First-principles data

Task: estimate the r2SCAN result for a He interstitial defect in CoAl (cobalt aluminide) in Pm-3m (under 1 bar of He, if no compound forms) (remark: not checked against measurements; run without spin, though r2SCAN would give the crystal moments).
Answer: log₁₀ solubility of He (He/host atomic ratio) at 100 °C -86.3, log₁₀ solubility of He (He/host atomic ratio) at 400 °C -50.5 and log₁₀ solubility of He (He/host atomic ratio) at 800 °C -34.0

Task: estimate the r²SCAN + T-matrix result for substitutional Si on the N site in wurtzite gallium(III) nitride in P6_3mc (charge -1) (remark: not checked against measurements; the defect's scattering is probably a little low; a charged defect's resonance can depend on the cell's size; the change in the bonds probably reaches beyond the atoms calculated).
Answer: lowest resonant phonon-scattering frequency, sharp or broad, from the scattering phase shifts 4.0 THz

Q: What does r²SCAN-D4/SMD//B3LYP-D4 give for the Si–N bond-breaking reaction between OH⁻ and SiF2-NH in the Si3N4 model ring SiF2NH(SiH2NH) under aqueous conditions (3 further explicit waters, etchant at 1 mol/L, an alternative to the lowest path found, associative path) (remark: this method missed its lab check; ωB97M-V's Si-N barriers are far below those from measured etch rates)?
A: The Δ‡G at 25 °C (greatest increase from the reactants or any preceding local minimum) is 34.5 kJ mol⁻¹.

Q: What does r2SCAN give for cleavage fracture on (10-10) planes in Sc (scandium) in P6_3/mmc (cut between atomic planes 1.92 Å apart) (remark: a lower, probably false magnetic state was set aside)?
A: The traction at a rigid opening displacement of 0.15 Å is 4.67 GPa, the traction at a rigid opening displacement of 0.3 Å is 7.70 GPa, the traction at a rigid opening displacement of 0.45 Å is 9.55 GPa, the traction at a rigid opening displacement of 0.6 Å is 10.8 GPa, the traction at a rigid opening displacement of 0.8 Å is 11.8 GPa and the traction at a rigid opening displacement of 0.98 Å is 12.1 GPa.

Task: estimate the HSE06 on r²SCAN geometries result for an O atom (bonded to 3 Ga at 1.85 to 1.97 Å) in a-GaZnO (Ga:Zn = 5:1) (defect-free, quenched sample 3) (remark: such values missed their lab check; a learned potential made the glass).
Answer: nuclear quadrupole coupling constant C_Q of ¹⁷O 3.64 MHz

Task: estimate the r²SCAN+rVV10 result for a surface Al atom (bonded to 9 Al, and to F of the adsorbate; 0.2 Å above the adsorbate-free surface's top heavy atom; one of 2 alike) beside the adsorbed product of the step WF5* → WF4* + F* (earlier: WF6 dissociates at its bond to F) on adsorbate-free Al(111) (coverage 0.91 per nm²) (remark: not fully relaxed in its magnetic state; may be in another magnetic state; the product may have lower forms).
Answer: shortest Al–Al bond length 2.79 angstrom, maximum bond distance r_max(Al–Al) 3.01 angstrom and interatomic distance of the Al-F bond (substrate to adsorbate) 1.89 angstrom

Task: estimate the PBEsol ΔSCF on HSE06 geometries result for an O atom (bonded to 2 Zn at 2.06 to 2.20 Å, 1 In at 2.14 Å and 1 Hf at 2.16 Å; 3.1 Å from the defect's centre; 1.0 Å into the amorphous InGaZn4O7 from the interface) at an O vacancy (charge +2; 0.6 Å into the amorphous InGaZn4O7 from the interface) in a stack of a-HfO2/a-InGaZn4O7 stack (remark: atoms' shifts narrowly missed their lab check; one small model of the interface; includes a wider rearrangement of the stack).
Answer: O 1s chemical shift relative to the same atom in the absence of the defect 0.52 eV, initial-state contribution to the O 1s core-level shift relative to the same atom without the defect 0.53 eV and final-state contribution to the O 1s core-level shift relative to the same atom without the defect -0.01 eV

Task: estimate the DD-r²SCAN result for a Cd vacancy in cubic cadmium telluride (net spin 1 μB at charge -1 and 0 μB at charge -2) (remark: one charge is never the lowest (negative U); from an extrapolated curve; such values missed their lab check).
Answer: lattice relaxation energy in charge state -1, starting from the relaxed structure of charge state -2 0.19 eV and mean number of phonons emitted (Huang–Rhys factor) on relaxing in charge state -1 from the charge -2 geometry 28